Calculated properties

Li2ThTeO6 (space group P42/m) by r2SCAN meta-GGA → density 6.28 g/cm³, energy above competing phases 56 meV/atom, cohesive energy 5.22 eV/atom
LuOF (space group P4/nmm) by r²SCAN+rVV10 → volume 12.5 Å³/atom
FeBiO3 (space group P2/c) by r2SCAN meta-GGA → formation energy -1.45 eV/atom
K2Mn2O3 (space group P21/c) by r2SCAN meta-GGA → largest atomic moment 3.78 μB, magnetisation 0.00 T, lead of parallel spins over the best other order -165 meV per magnetic atom
La2BaS4 (space group I-42d) by r²SCAN+rVV10 → energy to give off solid S 2.91 eV per S atom, mass that the first step gives off as S 5.9 %
Ni2K7O8 (space group P1) by r2SCAN meta-GGA (remark: the magnetic order is undecided) → largest atomic moment 2.05 μB, magnetisation 0.00 T, size of the spin polarisation at Fermi level 0.0 %, lead of parallel spins over the best other order -2 meV per magnetic atom
ordered GaSe0.25S0.75 (space group P3m1) by HSE06 hybrid DFT → calculated band gap 2.21 eV
SrCaAu2Si2 (space group P-6m2) by r2SCAN meta-GGA → shear modulus 43 GPa, Young's modulus 107 GPa
MnMg2H7 (space group P-42m) by r2SCAN meta-GGA → net magnetic moment 0.00 μB/atom
SnCo4Zr3 (space group I41/amd) by r2SCAN meta-GGA → largest atomic moment 1.39 μB, magnetisation 0.36 T, size of the spin polarisation at Fermi level 96 %, lead of parallel spins over the best other order 99 meV per magnetic atom
NiCo3 (space group Pm-3m) by r2SCAN meta-GGA → formation energy -0.01 eV/atom
Ir4EuNaP4 (space group P4/mmm) by r2SCAN meta-GGA → volume 16.9 Å³/atom